First-principles data

am-HfO₂ with a surface OH concentration of 6.7 per nm², surface Hf atom (bonded to 6 O, and to N of the adsorbate; 3.1 Å below the adsorbate-free surface's top heavy atom; one of 2 alike) beside intact adsorbed NH, adsorbate coverage of 0.84 per nm² by HSE06 ΔSCF on r²SCAN+rVV10 geometries (remark: its lab check passed, but had no case like this; one small patch, and a learned potential made the glass; its calibration, in a metal, may not carry over; a bond of the surface opens; less sure for a transition metal in a compound) -> Hf 4f7/2 core-level binding energy (CLBE, from the surface's pre-adsorption vacuum level, aligned to one measured peak) 20.56 eV